PET-MAD (a learned potential) run on molybdenum (110) surface with adsorbed O from an O2 exposure of 10 × 10⁻⁶ Torr·s at 450 K finished: E_ads of the last O atoms = -4.24 eV, mean Ead of atomic oxygen = -4.76 eV
r2SCAN (four layers) run on O/Pt(111) at -3% strain finished: E_ads(O) at 1/4 ML = -0.906 eV, differential adsorption energy of oxygen on going from 1/4 to 1/2 monolayer = -0.618 eV, work function change at 1/4 ML = 0.08 eV, perpendicular stretch frequency ν⊥ of O adatoms at 1/4 ML = 496 cm⁻¹